First-principles data

Q³ α-cristobalite SiO$_{2}$(101) surface (4.9 SiOH nm⁻²), band of the Si-O stretch of O bonded to B and Si (mixed with the bend of OH bonded to Si; motion of the slab's own bonds; one mode per cell) at the reacting site after the step O-H* + BCl3 → O-BCl2* + HCl, A$_{cell}$ = 1.6 nm² | rev-vdW-DF2 (remark: not checked against measurements; the product may have lower forms) | infrared intensity (per cell, field normal to the surface) 190 km/mol
hydrogen-terminated silicon (100)-(2×1) with one hydrogen atom at each end of every dimer, band of the antisymmetric Si-C stretch of CH3 bonded to Si (mixed with the rock of CH3 bonded to Si; 2 modes per cell) at the reacting site after the step Si-H* + SiMe3(NMe2) → Si-SiMe3* + HNMe2, A$_{cell}$ = 1.2 nm² | r²SCAN+rVV10 (remark: not checked against measurements; the product may have lower forms) | infrared intensity (per cell, field normal to the surface) 0.5 km/mol